DFT results

crystal, space group, case, method, remark, result, measured
Ca2AgInSe4, I-42m, -, LDA, -, volume 29.7 Å³ per atom, -
WCo2Al3, "P4/mmm, No. 123", -, LDA, -, volume 12.3 Å³ per atom, -
Hg2Zn2Se3Te, C2, -, r²SCAN, -, highest phonon frequency at q = 0 for the cell used in the calculation 210.2 cm⁻¹, -
ordered Mg0.4Zn0.6S0.6Te0.4, "R3m, No. 160", -, GGA-PBEsol, -, theoretical E_gap 0.23 eV, -
HfSeH2, R3m, -, BLYP, -, ΔHf -0.70 eV per atom, -
LaSc2InN4, "P4/mmm, No. 123", -, GGA-PBEsol, -, density of states within about 0.2 eV of the Fermi energy 0.174 states/eV per atom, -
ordered In0.4Ga0.2Al0.4Sb, "Imm2, No. 44", -, r²SCAN, without LO-TO splitting, ω_max(Γ) 311 cm⁻¹, -
NbFePt2, P4/mmm, -, HSE, -, min. optical phonon freq. at Γ (imag. as negative) 92.52 cm⁻¹, -
ScInAl2N4, P-4m2, -, r²SCAN, -, lattice parameter a 3.281 Å; unit-cell edge length c 9.359 Å; D_calc 4.446 g cm⁻³; mean NN distance 1.971 Å; min. In–1NN distance 2.142 Å; longest In bond length in the first coordination shell 2.142 Å, -
CdY4Se7, Cm, -, mBEEF, -, theoretical E_gap 1.34 eV, -
SrCaMg4Ga2Sn2, Amm2, -, PET-MAD-S 1.6 (machine-learned potential), -, volume 25.3 Å³ per atom, -
HfTiSi, "P4/nmm, No. 129", -, GGA-PBEsol, -, min. optical phonon freq. at Γ (imag. as negative) 108.3 cm⁻¹; phonon-limited in-plane resistivity ρab at room temperature 28.34 μΩ-cm; c-axis ρe-ph at room temperature 54.54 μΩ-cm; total EPC strength λ 0.441; average distance an electron travels between collisions at room temperature 3.864 nm, -
ordered Mg0.5Zn0.5O, "P3m1, No. 156", uniaxial [0001] strain of +3%, HSE06+BSE, -, BSE refractive index at 589 nm 1.974, -
ordered CdSe0.6Te0.4, "Imm2, No. 44", -, PET-OMAD-S (machine-learned potential), -, min. optical phonon freq. at Γ (imag. as negative) 28.06 cm⁻¹, -
rhombohedral BaTiO3, "R3m, No. 160", under an applied pressure of 10 GPa, r²SCAN, -, modulus of rigidity (Hill average) 137.1 GPa; VRH Young's modulus 341.5 GPa; Poisson's ratio (Voigt–Reuss–Hill average) 0.246; polycrystalline longitudinal elastic wave velocity vl 7.989 km s⁻¹; aggregate shear-wave velocity VS 4.639 km s⁻¹; θD^el 666.5 K, "BaTiO3 (P4mm) at ambient pressure: Young's modulus 110 GPa (ceramic, poled), Poisson's ratio 0.3 (ceramic, approximate value), longitudinal speed of sound 5.64 km/s, transverse speed of sound 3160 m/s (298 K, poled ceramic, constant D (piezoelectrically stiffened)); BaTiO3 (tetragonal, P4mm) at ambient pressure: shear modulus 67 GPa (polycrystal, 293 K)"
CdZn2STe2, "I-4m2, No. 119", uniaxial [001] strain of +3%, GGA-PBEsol, -, ΔE vs. the undeformed cell 2.845 meV/atom; σ_uniaxial (tensile > 0) 1.187 GPa, -